Crystal & Symmetry & System & Method & Result \\
\hline
triclinic Ru7Ba2O18 & P-1 & - & r2SCAN with the gap of HSE06, with independent particles & optical constant k of the film at 365 nm 1.32; thin-film refractive index (n) at λ = 365 nm 1.93 \\
tetragonal SnGa4Sb2Te & I-4 & temperature: 300 & r2SCAN+rVV10 & lattice thermal conductivity along the most conductive direction at 300 K (BTE, r2SCAN) 13.20 W/m-K; κL (avg., isotopically pure, 300 K, r2SCAN-BTE) 13.20 W/m-K; τ_4ph⁻¹/τ_tot⁻¹ for heat-carrying modes (r2SCAN-BTE, T = 300 K) 12.2 %; phonon MFP at 50% of cumulative κL at 300 K from the Boltzmann transport equation with r2SCAN 165.4 nm; a-axis lattice thermal conductivity at 300 K (r2SCAN, phonon BTE) 13.20 W/m-K; κ_lat,b (300 K, BTE, r2SCAN) 13.20 W/m-K \\
orthorhombic ScYS3 & Pnma & - & r2SCAN & modulus of rigidity (G) 39 GPa; tensile modulus 100 GPa \\
rhombohedral Sn3SrSe4 & R-3m & - & optB86b-vdW & volume 28 Å³ per atom \\